Computed values

HSE12s predicts that a sheet of In5Ga3Te4Se4 in Cm (1 layer) has a mean electron effective mass of 0.30 m_e. DFT (r2SCAN) gives Sc2GaAlN4 in C2/m (remark: doubtful) a mean electron effective mass of 0.46 m_e. DFT (PBEsol) predicts that neutral lead on the uranium site in AuCu3-type Pb$_3$U in #221 (32-atom supercell) (remark: not the ground state) has a mean outward shift of the defect site's first shell of neighbours of 0.017 Å and a largest shift of a host atom of 0.017 Å. hybrid DFT (HSE06) predicts that the (10-10) surface of MgAu4Zn2Al in R-3m (6.5 Å film) has a work function of 4.26 eV. hybrid DFT (HSE06) predicts that In$_3$Au$_3$Ni$_4$ in #10 has a volume of 16.7 Å³/atom. MACE-MPA-0 (machine-learned potential) gives Ba2Cu2Cd2S5 in C2/m a bulk modulus of 37 GPa. Stillinger-Weber (force field) predicts that ordered Cd$_{0.6}$Hg$_{0.4}$S in #44 has a lowest optical phonon at the zone centre (negative if imaginary) of 59.33 cm⁻¹. DFT (r2SCAN) gives Co$_2$B in #140 a formation energy of -0.21 eV/atom. vdW-DF3-opt2 gives ordered Rb$_{0.5}$Li$_{0.5}$Br in #71 a hole mass (harmonic mean over directions) of 1.270 m_e. DFT (r2SCAN) predicts that carbon on the oxygen site in cubic antiperovskite Ca$_3$GeO (x_C = 14.3%) has a lattice constant a of 4.738 Å, a mean distance from the doped site to its 6 nearest neighbours of 2.379 Å and a change in volume per atom of 2.167 %. DFT (PBEsol) predicts that a 2D form of SnInSe$_3$ has an electron affinity of 4.78 eV. SCAN+rVV10 predicts that LaPt3Sn in P2 has a density of states within about 0.4 eV of the Fermi level of 0.390 states/eV per atom. DFT (PBEsol) gives AlAg$_2$(010) in #8 (7.3 Å thick) a work function of 4.39 eV. DFT (r2SCAN) gives tin on the iridium site in IrMgNaH$_6$ in #216 (sublattice concentration 1/4) a mean distance from the doped site to its 6 nearest neighbours of 1.900 Å and a change in volume per atom of 9.326 %. SCAN gives a neutral interstitial helium atom in Hf$_4$SiN$_3$ in #194 (64-atom supercell) a density of states within about 0.4 eV of the Fermi level of 0.343 states/eV per atom. DFT (r2SCAN) gives tungsten on the zirconium site (next to 4 Au, 4 In and 4 Zr) in InAu$_2$Zr$_3$ in #123 (sublattice concentration 1/12) a lattice constant a of 3.095 Å, a lattice constant c of 12.50 Å, a mean distance from the doped site to its 12 nearest neighbours of 3.018 Å and a change in volume per atom of -1.956 %. hybrid DFT (HSE06) gives yttrium on the strontium site (site 1 of 2) in alpha-SrSiO$_3$ in #15 (sublattice concentration 1/6) (remark: doubtful: it includes the strain energy of another functional's geometry) a substitution energy of 2.00 eV. hybrid DFT (HSE06) gives SnZn$_2$Mg$_3$(110) in #123 (7.0 Å thick) a theoretical band gap of 0.00 eV. MACE-MPA-0 (machine-learned potential) gives LaO(001) in #217 (11.1 Å thick) a surface energy of 0.40 J/m2. HISS gives Nb$_2$Ti$_2$C$_3$N(11-20) in #166 (7.7 Å thick) a density of states within about 0.2 eV of the Fermi level of 0.232 states/eV per atom. hybrid DFT (HSE06) predicts that a neutral vacant indium site (site 1 of 2) in ordered In$_{0.6}$Al$_{0.4}$N in #166 (40-atom supercell) has a theoretical widest gap near the Fermi level of 1.216 eV and a theoretical gap between filled and empty levels of 0.000 eV. When In0.6Al0.4N (alloy, P63mc) is measured, the optical gap is 2.3 eV (film, 298 K, apparent gap, high residual carrier concentration, optical transmittance). MACE-MPA-0 (machine-learned potential) gives YLa$_2$Mg in #12 a formation energy of -0.05 eV/atom. TPSS gives neutral niobium on the tantalum site (next to 4 Au, 4 Nb and 6 Ta) in AuNb$_2$Ta$_3$ in #123 (24-atom supercell, elemental reference states) (remark: doubtful: it includes the strain energy of another functional's geometry) a formation energy of -0.05 eV. DFT (LDA) gives platinum on the nickel site in Ni$_2$As in #225 (sublattice concentration 1/16) (remark: doubtful: it includes the strain energy of another functional's geometry) a substitution energy of 0.43 eV. hybrid DFT (HSE06) predicts that gold on the copper site in Al$_3$CuTi$_2$ in #156 (sublattice concentration 1/4) has a density of states within about 0.4 eV of the Fermi level of 0.483 states/eV per atom. rVV10 gives a 2D form of PtHgCl$_6$ in #12 (2-layer slab) an electron affinity of 5.76 eV. DFT (r2SCAN) gives Fe substituting for Cr in TiCr in P63/mmc (1 in 18) a density of states within about 0.4 eV of the Fermi level of 1.159 states/eV per atom. DFT (PBEsol) predicts that a neutral vacant zirconium site in Zr$_6$NO in #163 (32-atom supercell) has a density of states within about 0.4 eV of the Fermi level of 0.799 states/eV per atom. r2SCAN-L predicts that S substituting for Sb in Ga5AlAs5Sb in Cm (1 in 4) (remark: doubtful: it includes the strain energy of another functional's geometry) has a substitution energy of -0.43 eV. DFT (r2SCAN) gives Ni$_4$Rh(100) in #87 (8.4 Å thick) a mean distance to the nearest neighbour of 2.410 Å, a distance between the film's outermost nuclei of 7.513 Å and a shortest distance between two atoms of 2.319 Å. vdW-DF3-opt2 predicts that Hf substituting for Zr in Ba3Zr2TaO9 in P-3m1 (1 in 4) (remark: doubtful: it includes the strain energy of another functional's geometry) has a substitution energy of -0.27 eV. DFT (r2SCAN) gives a neutral Zr vacancy in Zr2CoPt3Si4 in P-4m2 (40-atom cell, from the pure elements) (remark: doubtful: it includes the strain energy of another functional's geometry) a formation energy of 3.88 eV.